Calculated properties

compound & case & theory & remark & result \\
\hline
amorphous GeO2 & one HF molecule, at one cell's bottleneck, centred 3.02 Å from the nearest atom of the undisturbed glass, closest contact H to O 2.35 Å & transition-state theory on r2SCAN+rVV10 & not checked against measurements; a learned potential made the glass; may hold only below about 10^1 Pa; a lower path may be missing; uncertain by an order of magnitude or more; a real film may be far more permeable & log10 of the permeability in mol/(m s Pa) (that cell's, dilute gas, 25 °C) -8.9 \\
In-Ga-O in the amorphous phase (In:Ga at. ratio 1:1) & O atom (neighbours Ga at 1.87 Å (which has 4 O), Ga at 1.92 Å (5 O), Ga at 2.01 Å (5 O)), quenched structure 7, no defects, broadening of 1 eV, energy axis shifted so the ZnO peak matches experiment & r2SCAN with a full core hole & not checked against measurements; a learned potential made the glass & peak cross-section of the O K-edge absorption (1st of 3 peaks) 1.29 Mb; peak cross-section of the O K-edge absorption (2nd of 3 peaks) 0.82 Mb; peak cross-section of the O K-edge absorption (3rd of 3 peaks) 0.53 Mb \\